Computed values

## 1T-ZrTe2 (space group P-3m1), -2% uniaxial strain along [11-20]
r²SCAN+D3(BJ) results
DOS near E_F (about ±0.2 eV): 0.246 states/eV per atom
Fermi velocity averaged over the Fermi surface: 4.252 10⁵ m/s
strain energy per atom: 2.985 meV atom⁻¹
uniaxial tensile stress (negative in compression): -1.511 GPa

## La2Rh4IrAs3 (space group P-4m2, tetragonal)
r²SCAN-L results
DOS near E_F (about ±0.2 eV): 0.898 states/eV per atom

## Rh2NiAl4 (space group R-3m, rhombohedral), -4.5% (0001) biaxial strain, out-of-plane dimension fixed
r²SCAN results
DOS near E_F (about ±0.2 eV): 0.230 states/eV per atom
strain energy per atom: 80.95 meV atom⁻¹
mean in-plane stress (negative in compression): -22.65 GPa

## MoSi4C5 (space group R3m)
LDA results
DOS near E_F (about ±0.2 eV): 0.136 states/eV per atom